r2SCAN meta-GGA predicts that the Mössbauer signal from 119Sn nuclei in Mg<sub>8</sub>Ag<sub>2</sub>Sn (space group Imm2, #44) has a Sn isomer shift relative to CaSnO<sub>3</sub> or SnO<sub>2</sub> of 2.00 mm/s, a ΔE<sub>Q</sub>(Sn) of -0.27 mm/s, a tin electric field gradient (V<sub>zz</sub>) of 3.09 ×10²¹ V/m² and an asymmetry parameter of the electric field gradient at Sn of 0.50. r²SCAN+rVV10 gives Rb<sub>3</sub>AuBrCl (space group P2<sub>1</sub>/m, #11) a modulus of the chlorine nuclear quadrupole coupling e²Qq/h of 1.57 MHz and a max. NQR freq. (Cl) of 0.872 MHz. r²SCAN+rVV10 gives KGdCdTe<sub>3</sub> (space group Cmcm, #63) an absolute value of the spin moment μ<sub>S</sub> at the Gd site (SOC included) of 7.00 μB. r2SCAN meta-GGA predicts that Eu<sub>5</sub>Sn<sub>3</sub>H (space group I4/mcm, #140) has a Eu 5d orbital occupancy per atom of 1.4, an E<sub>F</sub>-referenced center of mass of the occupied Eu 5d partial DOS of -2.08 eV, a Eu 4f orbital occupancy per atom of 6.8, an E<sub>F</sub>-referenced center of mass of the occupied Eu 4f partial DOS of -0.31 eV, a Sn 5s orbital occupancy per atom of 1.3 and an E<sub>F</sub>-referenced center of mass of the occupied Sn 5s partial DOS of -6.80 eV. r²SCAN+U predicts that Ca<sub>6</sub>Co<sub>5</sub>O<sub>15</sub> (space group C2, #5) has a N<sub>v</sub> at 300 K of 1.6e+21 cm^-3, an E(VB) − E(VB−1) in the spin channel of the valence-band maximum of 0.00 eV and a depth of the opposite-spin valence-band top below the VBM of 0.02 eV. r2SCAN meta-GGA gives ScCuGa (space group P63/mmc) a Ga 4p orbital occupancy per atom of 2.8 and an E<sub>F</sub>-referenced center of mass of the occupied Ga 4p partial DOS of -2.49 eV. r2SCAN meta-GGA predicts that Ca<sub>2</sub>AuZn (space group Amm2, #38) has an absorptive part of the interband relative permittivity at 3 eV of 4.8 and an absorptive part of the interband relative permittivity at 5 eV of 3.9. HSE06 hybrid DFT gives Tl<sub>2</sub>CaCuCl<sub>6</sub> (space group P4/mmm, #123) a calculated band gap of 0.92 eV. r2SCAN meta-GGA predicts that YAgSe<sub>2</sub> (space group P2<sub>1</sub>2<sub>1</sub>2<sub>1</sub>, #19) has an elastic shear modulus of 24.2 GPa, a Young's modulus E of 63.6 GPa, a ν of 0.31, a density of 5.91 g/cc, a B of 56.4 GPa and a universal anisotropy index A^U of 0.12. As measured, it has a density of 5.79 g/cm³ (orthorhombic, AgErSe2 type, X-ray density). r2SCAN meta-GGA gives Au<sub>3</sub>Zn<sub>5</sub> (space group C2/m, #12) a calculated band gap in the presence of spin-orbit coupling of 0.00 eV. r2SCAN meta-GGA gives ZnIn<sub>2</sub>GeO<sub>6</sub> (space group R3, #146) a CBM effective mass of 0.22 mₑ. r2SCAN meta-GGA gives Pd<sub>5</sub>Pt<sub>5</sub>Al<sub>2</sub> (space group C2/m, #12) a shortest Pt–Al bond length of 2.61 angstrom, a shortest Pd–Al bond length of 2.64 angstrom, a nearest-neighbour Pt–Pt distance of 2.69 angstrom, a shortest Pd–Pt bond length of 2.70 angstrom and a nearest-neighbour Pd–Pd distance of 2.76 angstrom.